First-principles data

crystal  case  theory  remark  BE(N 1s) relative to E_vac of the surface prior to adsorption (single-line experimental calibration) [eV]
dehydrated a-SiO₂ surface carrying free OH groups (1.4 per nm²) alongside strained, exposed Si atoms  N atom (bonded to 2 C and Hf; accepting an H bond from O) of intact adsorbed Hf(NEtMe)4, θ = 0.69 nm⁻²  r2SCAN ΔSCF on r2SCAN+rVV10 geometries  its lab check passed, but had no case like this; one small patch, and a learned potential made the glass; the surface is metastable, as it has a lower form; at best metastable, as a reacted form is lower  403.48